Si in fcc Rh at the Σ = 11 symmetric tilt boundary, GB plane (113), rotation axis [1-10], Rh substitutional site, 2.3 Å off the boundary plane, 1 solute/0.84 nm² | DFT-r2SCAN (remark: this method missed its lab check) | segregation energy relative to a substitutional site in bulk Rh (negative = favorable segregation) 0.06 eV